First-principles data

SOGGA predicts that neutral Zn_Sc in MgScCuZn (F4̄3m, #216) (32-atom supercell) has a density of states within about 0.4 eV of the Fermi level of 0.539 states/eV per atom.

HSE12s predicts that Nb3MoWAl (Cm) has a density of states within about 0.4 eV of the Fermi level of 0.639 states/eV per atom and an energy of mixing from Mo4WAl and Nb4WAl in the C2/m structure of 0.330 meV/atom.